DFT results

Cs2SeCl4Br2 (space group I4/mmm), +3% biaxial strain in the (001) plane, other dimensions held
functional: r2SCAN
E(ε) − E(0): 4.624 meV per atom
mean in-plane stress (negative in compression): 0.691 GPa

tetragonal Ba2MoNZn (space group #123)
functional: PBEsol
mean atomic volume: 25.4 Å³ per atom